rhombohedral LaAlO3 in R-3c, interstitial Ge, in the lowest form on its migration path; r2SCAN (remark: rough, as the host's stress is far from linear; a rival form or path lies close; not checked against measurements); minimum eigenvalue of the elastic dipole tensor P(q = +4), electron chemical potential at the VBM (positive for a defect that expands the host): 18.6 eV; median eigenvalue of Pij for q = +4 and EF = Ev (positive = lattice expansion): 20.1 eV; maximum eigenvalue of the elastic dipole tensor Pij for q = +4 and EF = E_VBM (positive = expansive): 43.0 eV